Computed values

When Ni2Cu3Ag3 [No. 187] is calculated with EAM (force field) (remark: without LO-TO splitting), the top zone-centre optical mode is 249 cm⁻¹.

When rock-salt LaP [Fm-3m] (-1.2% biaxial strain in the (001) plane) is calculated with PET-OMat-S (machine-learned potential), the lowest optical-branch frequency at the BZ center (negative for an imaginary mode) is 122.9 cm⁻¹.

When InGaO3 [No. 148] (under biaxial strain of +1.6% in the (0001) plane) is calculated with PBE+D3(BJ), the hole effective mass (harmonic mean over directions) is 1.903 mₑ.

When Sr2HfZrO6 [Amm2] is calculated with MACE-MPA-0 (machine-learned potential), the atomic volume is 14.6 Å³ per atom.

We ran DFT (r2SCAN) on 1T-rhodium ditelluride and found that its density of electronic states g(E) within roughly 0.2 eV on either side of the Fermi level is 0.523 states/eV per atom and its mean carrier speed at the Fermi energy is 6.132 10⁵ m/s.

When Ta2HfNbCo6Al2 [No. 156] is calculated with optB88-vdW, the theoretical E_gap is 0.00 eV.

We ran PET-OMat-S (machine-learned potential) on GdCoNi4 [No. 65] (+1.5% strain applied along the [100] axis) and found that its ΔE vs. the undeformed cell is 1.458 meV atom⁻¹ and its longitudinal stress in uniaxial tension (+) or compression (−) is 2.264 GPa.

We ran HSE06@PBE on InAlN2 [No. 156] (under biaxial strain of -2% in the (10-10) plane) and found that its theoretical E_gap is 2.14 eV. In the lab, Al0.5In0.5N (alloy, wurtzite, P63mc) shows an optical gap of 2.56 eV (film, sputtered on sapphire, degenerate n-type 10^20-10^21 cm-3, Burstein-Moss shifted).

We ran TPSS on Ca4IBr7 [No. 8] and found that its theoretical minimum vertical band gap is 4.277 eV.

When GaAl6P7 [No. 160] is calculated with GFN1-xTB (tight binding), the bulk elastic modulus is 68 GPa.

We ran DFT (LDA) on Co2PtNiAs2 [No. 189] (remark: doubtful) and found that its density of electronic states g(E) within roughly 0.4 eV on either side of the Fermi level is 0.781 states/eV per atom.

We ran PBE+U on TiSn2SiO8 [No. 156] (remark: doubtful) and found that its hole effective mass (harmonic mean over directions) is 3.045 mₑ.

We ran DFT (r2SCAN) on LiMg6CrO8 [No. 123] and found that its magnetic moment per atom is 0.19 Bohr magnetons per atom.

We ran PET-OMat-S (machine-learned potential) on Cs2InBiBrCl5 [No. 107] (-1.5% strain applied along the [001] axis) and found that its ΔE vs. the undeformed cell is 0.697 meV atom⁻¹ and its longitudinal stress in uniaxial tension (+) or compression (−) is -0.399 GPa.

When NbTaCSi [No. 160] is calculated with DFT-PBE, the atomic volume is 14.2 Å³ per atom.

We ran DFT-PBE on Rb4AgCl5 [No. 71] and found that its effective mass of electrons is 0.57 mₑ.